First-principles data

| Formula | Symmetry | System | Method | Third- to second-order force ratio F_3/F_2 in percent at classical thermal displacements | Four-phonon percentage of the total scattering rate of heat-carrying phonons | Coherence contribution to lattice thermal conductivity in percent |
|---|---|---|---|---|---|---|
| orthorhombic FeO3Tm | No. 62 | at T = 300 K | r2SCAN+U | 14 | 12 | 10 |
| monoclinic Ba2P2Se6 | No. 14 | at T = 300 K | r2SCAN+rVV10 | 17 | 9 | 12 |
| MnZrS3 | P21/m | at 600 K | r2SCAN | 22 | 11 | 18 |
| tetragonal Al2Te5 | No. 87 | at T = 600 K | r2SCAN+rVV10 | 25 | 14 | 5 |